First-principles data

tetragonal Zr$_2$TiIn intermetallic (P4/mmm, no. 123), Nb$_{\mathrm{Zr}}$ defect, 1-in-16 replacement | r2SCAN+SOC | substitution energy: 0.41 eV
La3Y2Sn3 (P63/mcm), Bi substituting for Sn, 1 in 12 | DFT-r2SCAN | substitution energy: -0.30 eV